## Ga₂Te₂Se [I4₁md]
PET-OMat-S (machine-learned potential) results
remark: doubtful: the cell is unstable against strain in DFT
C44: 14.01 GPa
isotropic Poisson ratio (VRH): 0.238
isotropic aggregate V_P: 2.947 km s⁻¹
transverse acoustic velocity v_T in polycrystalline form: 1.728 km s⁻¹
Debye temperature from elastic constants: 172.4 K

## GaSiCN [P3m1]
PET-OMAD-S (machine-learned potential) results
C44: 110.7 GPa
isotropic Poisson ratio (VRH): 0.224
H_V (empirical estimate): 20.34 GPa
isotropic aggregate V_P: 8.906 km s⁻¹
transverse acoustic velocity v_T in polycrystalline form: 5.313 km s⁻¹
Debye temperature from elastic constants: 792.7 K

## Fr2TlGaCl6 [Fm-3m]
DFT (PBEsol) results
C44: 5.81 GPa
isotropic Poisson ratio (VRH): 0.324
isotropic aggregate V_P: 2.656 km s⁻¹
transverse acoustic velocity v_T in polycrystalline form: 1.354 km s⁻¹
Debye temperature from elastic constants: 144.0 K

## Sr₂Ga₃Al₄Si [P4̄m2]
MACE-MPA-0 (machine-learned potential) results
C44: 23.17 GPa
isotropic Poisson ratio (VRH): 0.315
isotropic aggregate V_P: 4.354 km s⁻¹
transverse acoustic velocity v_T in polycrystalline form: 2.265 km s⁻¹
Debye temperature from elastic constants: 272.1 K

## Cu3In [Pm-3m]
DFT (r2SCAN) results
C44: 71.21 GPa
isotropic Poisson ratio (VRH): 0.359
isotropic aggregate V_P: 4.481 km s⁻¹
transverse acoustic velocity v_T in polycrystalline form: 2.103 km s⁻¹
Debye temperature from elastic constants: 293.4 K

## GeSiS4 [I-4]
PET-MAD-S 1.6 (machine-learned potential) results
C44: 30.72 GPa
isotropic Poisson ratio (VRH): 0.225
isotropic aggregate V_P: 4.375 km s⁻¹
transverse acoustic velocity v_T in polycrystalline form: 2.605 km s⁻¹
Debye temperature from elastic constants: 300.5 K

## LiBeAs [P6₃mc]
PET-MAD-S 1.6 (machine-learned potential) results
C44: 64.87 GPa
isotropic Poisson ratio (VRH): 0.140
isotropic aggregate V_P: 6.396 km s⁻¹
transverse acoustic velocity v_T in polycrystalline form: 4.137 km s⁻¹
Debye temperature from elastic constants: 569.3 K

## ScNi2P2 [P-3m1]
DFT (r2SCAN) results
C44: 66.74 GPa
isotropic Poisson ratio (VRH): 0.316
isotropic aggregate V_P: 6.499 km s⁻¹
transverse acoustic velocity v_T in polycrystalline form: 3.372 km s⁻¹
Debye temperature from elastic constants: 462.5 K

## LiAgPtSn [F4̄3m]
DFT (LDA) results
C44: 61.26 GPa
isotropic Poisson ratio (VRH): 0.429

## BaSrPtZn [R3m]
SevenNet-l3i5 (machine-learned potential) results
C44: 0.89 GPa
isotropic Poisson ratio (VRH): 0.343
isotropic aggregate V_P: 1.859 km s⁻¹
transverse acoustic velocity v_T in polycrystalline form: 0.909 km s⁻¹
Debye temperature from elastic constants: 91.03 K

## ZrInZn₂ [P4/mmm]
PET-OMAD-S (machine-learned potential) results
C44: 66.66 GPa
isotropic Poisson ratio (VRH): 0.262
isotropic aggregate V_P: 4.618 km s⁻¹
transverse acoustic velocity v_T in polycrystalline form: 2.621 km s⁻¹
Debye temperature from elastic constants: 333.1 K

## La₂RuGaSb [P4/mmm]
MACE-MPA-0 (machine-learned potential) results
C44: 19.37 GPa
isotropic Poisson ratio (VRH): 0.298
isotropic aggregate V_P: 3.915 km s⁻¹
transverse acoustic velocity v_T in polycrystalline form: 2.100 km s⁻¹
Debye temperature from elastic constants: 227.8 K

## MgHgPb₂P₄ [I4̄]
PET-MAD-S 1.6 (machine-learned potential) results
C44: 30.58 GPa
highest Γ-point phonon frequency of the simulation cell: 348.5 cm^-1
isotropic Poisson ratio (VRH): 0.329
isotropic aggregate V_P: 3.805 km s⁻¹
transverse acoustic velocity v_T in polycrystalline form: 1.922 km s⁻¹
Debye temperature from elastic constants: 214.4 K

## Cd₂HgZnS₄ [R3m]
PET-MAD-S 1.6 (machine-learned potential) results
C44: 14.75 GPa
isotropic Poisson ratio (VRH): 0.373
isotropic aggregate V_P: 3.958 km s⁻¹
transverse acoustic velocity v_T in polycrystalline form: 1.782 km s⁻¹
Debye temperature from elastic constants: 207.4 K

## Cd₃Be₃S₂Se₄ [P3m1]
PET-OMat-S (machine-learned potential) results
C44: 21.81 GPa
isotropic Poisson ratio (VRH): 0.319
isotropic aggregate V_P: 4.337 km s⁻¹
transverse acoustic velocity v_T in polycrystalline form: 2.236 km s⁻¹
Debye temperature from elastic constants: 265.4 K

## Sc2SbSe [P4/mmm]
MACE-MPA-0 (machine-learned potential) results
C44: 30.15 GPa
isotropic Poisson ratio (VRH): 0.235
isotropic aggregate V_P: 4.832 km s⁻¹
transverse acoustic velocity v_T in polycrystalline form: 2.844 km s⁻¹
Debye temperature from elastic constants: 329.2 K

## InNiF₆ [R3̄]
PET-OMat-S (machine-learned potential) results
C44: 42.65 GPa
isotropic Poisson ratio (VRH): 0.191
isotropic aggregate V_P: 3.980 km s⁻¹
transverse acoustic velocity v_T in polycrystalline form: 2.460 km s⁻¹
Debye temperature from elastic constants: 338.2 K

## Cd₂Pt₃Si [R3̄m]
hybrid DFT (HSE06) results
C44: 42.71 GPa
isotropic Poisson ratio (VRH): 0.339
isotropic aggregate V_P: 4.260 km s⁻¹
transverse acoustic velocity v_T in polycrystalline form: 2.105 km s⁻¹
Debye temperature from elastic constants: 275.8 K

## Pb₅Au₂O₈ [I4/mmm]
DFT (PBEsol) results
C44: 24.88 GPa
isotropic Poisson ratio (VRH): 0.387

## Ru5Cu [P-6m2]
MACE-MPA-0 (machine-learned potential) results
C44: 115.8 GPa
isotropic Poisson ratio (VRH): 0.276
isotropic aggregate V_P: 6.422 km s⁻¹
transverse acoustic velocity v_T in polycrystalline form: 3.574 km s⁻¹
Debye temperature from elastic constants: 495.3 K

## SrIrCuZn [R3m]
PET-MAD-S 1.6 (machine-learned potential) results
C44: 14.29 GPa
isotropic Poisson ratio (VRH): 0.312
isotropic aggregate V_P: 3.766 km s⁻¹
transverse acoustic velocity v_T in polycrystalline form: 1.969 km s⁻¹
Debye temperature from elastic constants: 237.2 K

## TaNb₂Rh₃ [P4/mmm]
MACE-MPA-0 (machine-learned potential) results
C44: 82.64 GPa
isotropic Poisson ratio (VRH): 0.345
isotropic aggregate V_P: 5.238 km s⁻¹
transverse acoustic velocity v_T in polycrystalline form: 2.548 km s⁻¹
Debye temperature from elastic constants: 338.4 K

## CsLiSe [P6̄m2]
MACE-MPA-0 (machine-learned potential) results
C44: 7.85 GPa
isotropic Poisson ratio (VRH): 0.240
isotropic aggregate V_P: 3.013 km s⁻¹
transverse acoustic velocity v_T in polycrystalline form: 1.761 km s⁻¹
Debye temperature from elastic constants: 184.2 K

## TiNbCoAl₅ [P4/mmm]
PET-OMat-S (machine-learned potential) results
C44: 73.53 GPa
isotropic Poisson ratio (VRH): 0.265
isotropic aggregate V_P: 6.566 km s⁻¹
transverse acoustic velocity v_T in polycrystalline form: 3.714 km s⁻¹
Debye temperature from elastic constants: 495.3 K